Crystal & System & Theory & Remark & Result \\
\hline
ordinary-density a-SiO$_2$ constructed with a bond-switching algorithm & reaction Si-O + HF → Si-F + H-O of one molecule with one Si-O bond, at one 1.64 Å bond picked for a low transition state, with the attacked Si bonded to 4 O, and the leaving O to 2 Si at an angle of 129° to the bond & r2SCAN+rVV10 & barely checked against measurements; the glass is a bond-switching model; probably about 0.2 eV too low, to judge by coupled cluster on molecules; the highest of 2 saddles & barrier height ΔE‡ relative to the infinitely separated molecule and glass 0.31 eV; E$_{TS}$ − E(lowest state of the molecule beside the bond) 0.91 eV \\
amorphous Al2O3 with 7.2 OH per nm² & reaction [C4H12NSi]* + Ru(tmm)(CO)3 → [C4H12NSi]Ru(tmm)(CO)2* + CO (Ru(tmm)(CO)3 = tricarbonyl(trimethylenemethane)ruthenium) at a full inhibitor layer of bis(dimethylamino)dimethylsilane (bound by SiMe2(NMe2)2 + H* → SiC4H12N* + C2H7N; 1.8 per nm²), 1.11 nm² cell & rev-vdW-DF2//r2SCAN+rVV10 & not checked against measurements; an unconfirmed saddle; one patch of a glass that a learned potential made; the slab has a lower form & transition-state energy referenced to the reactants at infinite separation 1.58 eV; transition-state energy relative to the adsorbed state 2.07 eV \\
clean W(110) & reaction [CH2O]* + Mo(NtBu)2(NMe2)2 → NMe2* + [CH2O]Mo(NtBu)2(NMe2)* (Mo(NtBu)2(NMe2)2 = bis(tert-butylimido)bis(dimethylamido)molybdenum) at a full inhibitor layer of trimethoxy(propyl)silane (bound by Si(nPr)(OMe)3 → SiC5H13O2* + CH2O* + ½ H2; 2.0 per nm²), less one molecule per cell,, 1.48 nm² cell & r2SCAN+rVV10 & not checked against measurements; an unconfirmed saddle; the reference layer relaxed to a lower form & transition-state energy referenced to the reactants at infinite separation -0.61 eV; transition-state energy relative to the adsorbed state 1.34 eV \\
bare Ru(0001) & reaction [C2H5O]* + Hf(OtBu)4 → OtBu* + [C2H5O]Hf(OtBu)3 (Hf(OtBu)4 = tetrakis(tert-butoxo)hafnium) at a full inhibitor layer of ethanol (bound by EtOH → C2H5O* + ½ H2; 5.7 per nm²), less one molecule per cell,, 1.57 nm² cell & optB88-vdW//r2SCAN+rVV10 & not checked against measurements; an unconfirmed saddle & transition-state energy referenced to the reactants at infinite separation 1.00 eV; transition-state energy relative to the adsorbed state 2.18 eV \\
β-Si$_3$N$_4$(0001) with surface group densities of 6.0 nm⁻² (OH) and 6.0 nm⁻² (NH) & reaction O-[C3H9Si]* + MoCl5 → O-MoCl4* + [C3H9Si]Cl at a full inhibitor layer of (dimethylamino)trimethylsilane (bound by SiMe3(NMe2) + H* → SiC3H9* + C2H7N; 2.0 per nm²), 1.50 nm² cell & r2SCAN+rVV10 & not checked against measurements; from a constrained structure, not a true saddle; the slab has a lower form & transition-state energy referenced to the reactants at infinite separation 1.72 eV; transition-state energy relative to the adsorbed state 2.17 eV \\
a-TiO$_2$ (4.1 OH/nm²) & reaction O-H* + Hf(NMe2)4 → O-Hf(NMe2)3* + HNMe2 (Hf(NMe2)4 = tetrakis(dimethylamido)hafnium) at a full inhibitor layer of ethanol (bound by EtOH + OH* → C2H5O* + H2O; 4.1 per nm²), less one molecule per cell,, 1.46 nm² cell & rev-vdW-DF2//r2SCAN+rVV10 & not checked against measurements; one patch of a glass that a learned potential made & transition-state energy referenced to the reactants at infinite separation -0.13 eV; transition-state energy relative to the adsorbed state 1.21 eV; increase in TS energy caused by the inhibitor, relative to the uninhibited surface, each at its best site 1.63 eV; reaction energy before product desorption, relative to the separated reactants -1.83 eV; ΔE, separated reactants → separated products -1.30 eV \\
amorphous HfO2 with 6.7 OH per nm² & reaction O-H* + Ru(EtCp)2 → O-Ru(EtCp)* + EtCpH (Ru(EtCp)2 = bis(ethylcyclopentadienyl)ruthenium) at a full inhibitor layer of 3-hexyne (bound by hexyne + H* → C6H11*; 2.5 per nm²), 1.19 nm² cell & r2SCAN+rVV10 & not checked against measurements; from a constrained structure, not a true saddle; one patch of a glass that a learned potential made & transition-state energy referenced to the reactants at infinite separation 1.90 eV; transition-state energy relative to the adsorbed state 2.67 eV; increase in TS energy caused by the inhibitor, relative to the uninhibited surface, each at its best site 1.22 eV \\